Computed values

Formula; Symmetry; Case; Method; Remark; Hole mass (harmonic mean over directions) [m_e]
YScInAlO6; R3; -1.5% uniaxial strain along [1-100]; DFT-PBE; doubtful; 1.763
SrPbSn2O6; P4/mmm; -; DFT-r2SCAN; doubtful; 1.336